Task: estimate the HSE06 ΔSCF on r2SCAN+rVV10 geometries result for a C atom (in C7H12NOZr; bonded to H, 2 C and Zr; one of 5 alike) of the adsorbed product of the step O-Zr(C5H5)(NMe2)2* + H2O → O-Zr(C5H5)(NMe2)(OH)* + HNMe2 (earlier: ZrCp(NMe2)3 binds at O-H and loses NMe2 as HNMe2) on SiO₂(101) (α-cristobalite, single SiOH: 4.9 nm⁻²) (surface concentration Γ = 0.61 nm⁻²) (remark: its lab check passed, but had no case like this; the product may have lower forms).
Answer: C 1s BE (vs. E_vac of the adsorbate-free surface, one-point calibration to experiment) 290.33 eV

Q: What does RPBE ΔSCF on r2SCAN+rVV10 geometries give for a C atom (bonded to H, N and C, and to Ru of the surface; one of 2 alike) of intact adsorbed imidazole on pristine Ru(0001) (surface concentration Γ = 0.99 nm⁻²) (remark: its lab check passed, but had no case like this)?
A: The C 1s core-electron binding energy (CEBE) from EF on a scale anchored to one measured line is 284.92 eV.

Q: What does r2SCAN ΔSCF on r2SCAN+rVV10 geometries give for a C atom (in C6H17HfN2O; bonded to 2 H, N and C; one of 2 alike) of the adsorbed product of the step O-Hf(NEtMe)3* + H2O → O-Hf(NEtMe)2(OH)* + HNEtMe (earlier: Hf(NEtMe)4 binds at O-H and loses NEtMe as HNEtMe) on hydroxylated monoclinic HfO2(-111), with 2.3 terminal OH and 2.3 bridging OH per nm² (coverage 0.76 per nm²) (remark: its lab check passed, but had no case like this; the product may have lower forms)?
A: The C 1s BE (vs. E_vac of the adsorbate-free surface, one-point calibration to experiment) is 290.76 eV.